First-principles data

Compound, Space group, Method, Result
monoclinic CdAg2SiS3Te, No. 8, DFT-r2SCAN, formation energy -0.47 eV atom⁻¹
HfZrN2, P-6m2, PET-MAD-S 1.6 (machine-learned potential), formation energy -1.95 eV atom⁻¹
trigonal HgSbP, No. 156, MS0, DOS within ~0.4 eV of E_F 0.297 states/eV per atom
orthorhombic In5Sc3, No. 65, DFT-HSE06, DOS within ~0.4 eV of E_F 0.457 states/eV per atom